DFT results

We ran r²SCAN+rVV10 on Si4O7S in P1 and found that its formation energy per atom is -2.7 eV atom⁻¹.